Task: estimate the hybrid DFT (HSE06) result for Sc5AsP4 (I4/m).
Answer: calculated band gap 0.00 eV

Task: estimate the DFT (r2SCAN) result for ZrTiW4 (F-43m, No. 216).
Answer: electrons per atom (filled shells, Zr 4d) 3.0, band centre from the Fermi level (filled shells, Zr 4d) -1.77 eV, electrons per atom (filled shells, Ti 3d) 2.7, band centre from the Fermi level (filled shells, Ti 3d) -1.32 eV, electrons per atom (filled shells, W 5d) 5.0 and band centre from the Fermi level (filled shells, W 5d) -2.42 eV